{"formula": "ScPtPdIn(110) slab", "sg": "F-43m, No. 216", "case": "film 9.2 angstroms in thickness", "xc": "MACE-MPA-0 (machine-learned potential)", "surface energy per unit area [J m-2]": 1.0}
{"formula": "La2Zr3Zn2(11-20) slab", "sg": "R3m, No. 160", "case": "film 12.7 angstroms in thickness", "xc": "vdW-DF-cx", "remark": "doubtful: it includes the strain energy of another functional's geometry", "surface energy per unit area [J m-2]": 1.5}
{"formula": "marcasite-type CoSe2(010) slab", "case": "film 11.4 angstroms in thickness", "xc": "DFT-r2SCAN", "surface energy per unit area [J m-2]": 0.4}
{"formula": "SrMg2InSn(100) slab", "sg": "I4mm, No. 107", "case": "film 7.0 angstroms in thickness", "xc": "r2SCAN+SOC", "remark": "doubtful: it includes the strain energy of another functional's geometry", "surface energy per unit area [J m-2]": 0.9}